At the DFT (PBE) level, Pd6GeSi2 (space group P-6) (+3% biaxial strain in the (0001) plane, other dimensions held) (remark: doubtful: the k-mesh, or the interpolation on it, may be too coarse) shows an electronic density of states near the Fermi level (within about 0.2 eV) of 0.240 states/eV per atom.